r2SCAN predicts that PtTi3Se6 (R-3) has a formation energy per atom of -1.10 eV atom⁻¹.

r2SCAN predicts that orthorhombic Pt<sub>2</sub>RuNb<sub>3</sub> (Pmma) has a formation energy per atom of -0.50 eV atom⁻¹.

r²SCAN+U predicts that tetragonal AmCu<sub>2</sub>NaF<sub>8</sub> (I422) has a formation energy per atom of -2.80 eV atom⁻¹.

r²SCAN+rVV10 gives tetragonal Pb<sub>2</sub>IBrF<sub>2</sub> (P4mm) a formation energy per atom of -1.78 eV atom⁻¹.

r²SCAN+U predicts that cubic Cu<sub>3</sub>AgNa<sub>4</sub>F<sub>12</sub> (Im-3) has a formation energy per atom of -2.17 eV atom⁻¹.

r2SCAN gives Ag2PS3 (P21/c) a formation energy per atom of -0.27 eV atom⁻¹.

r2SCAN predicts that Ba2IF3 (P-3m1) has a formation energy per atom of -3.67 eV atom⁻¹.

r2SCAN gives tetragonal Ru<sub>5</sub>WSc<sub>2</sub>Si<sub>2</sub> (P4/mbm) a formation energy per atom of -0.65 eV atom⁻¹.